First-principles data

| Compound | Case | Functional | Cr-O bond length of the newly formed bond in the product [angstrom] | H-O bond length of the newly formed bond in the product [angstrom] |
|---|---|---|---|---|
| hydroxylated α-cristobalite SiO2(101) with 4.9 single silanols per nm² | reaction O-Cr(C5H5)* + H2O → O-Cr(OH)* + CpH (co-reactant's ligand exchange; following O-H* + CrCp2 → O-Cr(C5H5)* + CpH; the grafted Cr is bonded to one O and one OH of the surface), 1.63 nm² cell | r2SCAN+rVV10 | 1.90 | 1.00 |